formula & symmetry & theory & result \\
\hline
MoO(PO4) & P4/n, No. 85 & r²SCAN+U+rVV10, with HSE06's ε∞ & highest vibration at Γ, with the longitudinal shift 1213 cm⁻¹; static birefringence 0.565 \\
Ca2Mn(OH)6 & P21/c, No. 14 & r²SCAN+U, with HSE06's ε∞ & highest vibration at Γ, with the longitudinal shift 3765 cm⁻¹; static birefringence 1.04 \\
Ni2FeSbO6 & R3, No. 146 & r²SCAN+U, with HSE06's ε∞ & highest vibration at Γ, with the longitudinal shift 713 cm⁻¹ \\
BaMn2O4 & Pbcm, No. 57 & r²SCAN+U, with HSE06's ε∞ & highest vibration at Γ, with the longitudinal shift 752 cm⁻¹ \\
Sr2CoO3 & Immm & r²SCAN+U+rVV10, with HSE06's ε∞ & highest vibration at Γ, with the longitudinal shift 676 cm⁻¹ \\
Fe3CrV4O16 & P2/m, No. 10 & r²SCAN+U, with HSE06's ε∞ & highest vibration at Γ, with the longitudinal shift 1015 cm⁻¹; static birefringence 0.456 \\
Cr8O21 & P1 & r²SCAN, with HSE06's ε∞ & highest vibration at Γ, with the longitudinal shift 1098 cm⁻¹; static birefringence 0.502 \\
Li4V7O12 & P21, No. 4 & r²SCAN+U, with HSE06's ε∞ & highest vibration at Γ, with the longitudinal shift 736 cm⁻¹; largest principal refractive index 2.81 \\